Simulation summary

With DFT-r2SCAN, we obtain for orthorhombic PdPtSi2 (Pmc21) (on the lattice of CoPtSi2) a density of states N(E) averaged over approximately E_F ± 0.2 eV of 0.240 states/eV per atom.

With MS-PBEl, we obtain for hexagonal W2GaC (P63/mmc) (at 4.5 GPa) a mean atomic volume of 12.9 A^3/atom.

With DFT-r2SCAN, we obtain for NbRhCu4 (F-43m) (at 6 GPa) a lattice parameter a of 6.661 Å, a ρ of 10.11 g/cm3, a mean distance to the closest neighbouring atom of 2.486 Å, a shortest bond length from Rh to its first coordination sphere of 2.761 Å, a d_max from Rh to its first coordination shell of 2.884 Å and a volume strain ε_V of -2.698 %.

Calculations on orthorhombic MgHgTe2 (Pmn21) (at 3 GPa) with DFT-PBEsol yield a mean atomic volume of 31.7 A^3/atom.

Calculations on MgHg3Se4 (I-42m) with PET-MAD-S 1.6+D3(BJ) (machine-learned potential) yield a bulk modulus B_0 of 49 GPa.

Calculations on BaTlSe6I (P-6m2) with SevenNet-0 (machine-learned potential) yield a lowest optical phonon frequency at Γ (imaginary shown as negative) of -27.88 1/cm.

Calculations on stannite CuZn2GaSe4 (I-42m) with PET-OMAD-S (machine-learned potential) yield a mean atomic volume of 21.9 A^3/atom.

Calculations on RuCo2NiSi8 (P4/mmm) (+2% biaxial strain in the (001) plane) with DFT-PBEsol yield a basal-plane resistivity due to electron-phonon scattering at 300 K of 38.85 μΩ·cm, a phonon-limited electrical resistivity ρ_c at 300 K of 45.40 μΩ·cm, an electron-phonon coupling constant λ of 1.173 and an electron MFP at 300 K of 3.397 nm.

With r²SCAN+rVV10+SOC, we obtain for monoclinic InGa2AlN2P2 (Pm) a ΔE_mix vs. Amm2 Ga3AlN2P2 and Amm2 In3AlN2P2 of 14.36 meV atom⁻¹.

With DFT-PBEsol, we obtain for CaCu2GaGe (I4mm) a density of states N(E) averaged over approximately E_F ± 0.2 eV of 0.409 states/eV per atom, a direction-averaged ω_p of 6.109 eV, an in-plane Drude plasma frequency of 5.608 eV, a c-axis Drude plasma frequency of 7.005 eV, a ⟨ρλ⟩ (orientational average) of 10.78 10⁻¹⁶ Ω m² and an ab-plane ρ × λ of 11.56 10⁻¹⁶ Ω m².

Calculations on orthorhombic BaMg2O3 (Immm) (+1.6% biaxial strain in the (100) plane) with DFT-PBEsol yield an E_strained − E_unstrained of 3.586 meV atom⁻¹ and a mean biaxial stress (tension positive) of 2.930 GPa.

Calculations on trigonal Co2Al2Ge (P-3m1) with MACE-MPA-0 (machine-learned potential) yield a lowest optical phonon frequency at Γ (imaginary shown as negative) of 139.2 1/cm.

Calculations on MgHfIrGa (F-43m) with revTPSS yield a mean atomic volume of 16.4 A^3/atom.

Calculations on orthorhombic AlZrZn2 (Amm2) with PET-OMAD-S (machine-learned potential) yield a mean atomic volume of 16.5 A^3/atom.

With DFT-PBEsol, we obtain for rhombohedral CsTlI2 (R3m) an ε_∞ (isotropic average) of 4.061, a mean long-wavelength refractive index of 2.015 and a signed birefringence (n_ε − n_ω) of -0.040.

With DFT-PBEsol, we obtain for Al2PSb (R3m) (+1.5% uniaxial strain along [0001]) a lowest optical phonon frequency at Γ (imaginary shown as negative) of 42.74 1/cm.

Calculations on tetragonal Li2Cu (P4/mmm) with r²SCAN+SOC yield a mean atomic volume of 14.4 A^3/atom.

With WC, we obtain for tetragonal K2NaLiTe2 (P-4m2) an electron effective mass of 0.23 m_0.

Calculations on W2V2Ge3Si5 (P4mm) with SevenNet-l3i5 (machine-learned potential) yield an E_f of -0.22 eV atom⁻¹.

Calculations on rhombohedral NiAg2In4 (R-3m) with DFT-HSE06 yield an E_f of 0.00 eV atom⁻¹.

Calculations on arsenopyrite-type FeAsTe with PBE0 yield a lowest optical phonon frequency at Γ (imaginary shown as negative) of 108.2 1/cm.

Calculations on Sr6InGa2Si3 (C2) with DFT-r2SCAN yield a density of states N(E) averaged over approximately E_F ± 0.4 eV of 0.403 states/eV per atom, a maximum zone-centre phonon frequency ω_max of the modelled cell of 256.2 1/cm and a ΔE_mix vs. Amm2 Sr2InSi and Amm2 Sr2GaSi of 3.657 meV atom⁻¹.

Calculations on ZnAg6Al (P-6m2) with MACE-MPA-0 (machine-learned potential) yield a modulus of rigidity (Hill average) of 23.54 GPa, a polycrystalline Young's modulus (Hill) of 64.54 GPa, an elastic stiffness constant C11 of 114.8 GPa, an elastic stiffness constant C12 of 70.52 GPa, an elastic stiffness constant C13 of 59.49 GPa and an elastic stiffness constant C33 of 141.4 GPa.

Calculations on cubic TiPt2Al (Fm-3m) with DFT-PBEsol yield a lowest optical phonon frequency at Γ (imaginary shown as negative) of -48.62 1/cm.

Calculations on orthorhombic LaYRhCu (Amm2) with DFT-HSE06 yield a calculated energy gap of 0.00 eV.

Calculations on tetragonal AlGe2Sb (I-42d) (+1.6% biaxial strain in the (001) plane) with DFT-HSE06 yield an out-of-plane strain normal to (001) of -1.316 %.

With DFT-HSE06, we obtain for InAl2NAs2 (Cm) (at 12 GPa) a calculated energy gap of 0.00 eV.

With DFT-HSE06, we obtain for orthorhombic BaCa3S4 (Cmmm) a calculated energy gap of 3.21 eV.

With DFT-r2SCAN, we obtain for monoclinic Sr2SnF8 (C2/m) (remark: without LO-TO splitting) a highest-frequency Γ mode without LO–TO splitting of 614 1/cm.

Calculations on InGa2B2P5 (R3m) (at 1.5 GPa) with DFT-HSE06 yield a calculated energy gap of 0.86 eV.

With DFT (LDA), we obtain for tetragonal LaPtSb (I41md) (remark: doubtful: it includes the strain energy of another functional's geometry) an E_f of -1.11 eV atom⁻¹.

With PET-OMAD-S (machine-learned potential), we obtain for trigonal Cd2Pb2SSe3 (P3m1) (remark: without LO-TO splitting) a highest-frequency Γ mode without LO–TO splitting of 217 1/cm.